First-principles data

At the GGA-PBEsol level, NbSi (Cmmm) shows a cell volume per atom of 15.4 Å^3/atom.